## Sr4PdGa (C2/c)
r²SCAN results
d ln μ/d ln V of the magnetic moment μ: -0.67
bulk modulus B: 22.1 GPa

## FeHo2C4 (#72)
r²SCAN results
maximum sphere-projected spin moment ms without 4f moments: 0.53 μ_B

## RbHP2O6 (C2/c)
r²SCAN results
O 2p PDOS per atom integrated over occupied states: 5.0
band center ε_2p − E_VBM of occupied O states: -2.71 eV

## Au2La3Sr (#26)
r²SCAN results
mean Bader atomic volume of strontium: 22.1 Å^3
mean Bader atomic volume of lanthanum: 27.9 Å^3
mean Bader atomic volume of gold: 41.2 Å^3

## La3AgAl3Ge2 (P-62m)
r²SCAN results
lightness in the CIE L*a*b* color space: 80
color coordinate a*: -2
b* (CIELAB color): 2
CIELAB chroma: 3

## In2Ag2PdNiZr2 (#115)
r²SCAN results
wavelength of the dip in R(λ): 420 nm
reflectivity at the bottom of the spectral dip: 41 %

## Li2NdTmSe4 (P2/m)
r2SCAN shifted to the HSE06 gap results
long-wavelength limit of the optical refractive index n∞: 2.49
ε∞: 6.19
index of refraction at 589 nm: 2.68
long-wavelength birefringence: 0.118
birefringence (λ = 589 nm): 0.163
direct absorption edge (α = 1 μm⁻¹): 3.15 eV

## BaCaSn3 (Cmcm)
r²SCAN results
Ba 5d projected DOS at the Fermi level (states/eV per Ba atom): 0.28
Ca 3d projected DOS at the Fermi level (states/eV per Ca atom): 0.23
Sn 5s projected DOS at the Fermi level (states/eV per Sn atom): 0.043
Sn 5p projected DOS at the Fermi level (states/eV per Sn atom): 0.29

## Mg2BaAs2 (#139)
HSE06 results
theoretical minimum direct energy gap: 1.71 eV
theoretical band gap with SOC: 1.09 eV

## La4CaS5 (#87)
r2SCAN+rVV10 results
theoretical bandgap energy: 0.00 eV

## Mg3ZrTi2N6 (C2/m)
r²SCAN results
electron effective mass me* along the b direction: 0.40 m_e
effective electron mass at 17° to the a* axis: 0.45 m_e
me* at 17° from c: 0.61 m_e

## In7MgBa2 (#115)
r²SCAN results
mean Bader atomic volume of barium: 30.1 Å^3
mean Bader atomic volume of magnesium: 10.0 Å^3
mean Bader atomic volume of indium: 32.5 Å^3